DFT results

With AM05, we obtain for W in Im-3m a lattice constant a of 3.147 Å. Experimentally, it has a = 3.165 Å (α, bcc, 298 K).

Calculations on h-lutetium manganite in P6₃cm with B3LYP yield a lattice constant a of 6.090 Å and a lattice constant c of 11.432 Å. Experiment gives it a = 6.046, c = 11.394 Å (hexagonal YMnO3 type).